Computed values

Calculations on a N–Ge defect pair (N(O)–Ge(Al)) in alpha-Al2O3 (charge 0, C1 symmetry) with r2SCAN yield a bond length N-Ge (at the defect) of 1.786 Å and a net spin moment of 0 μB.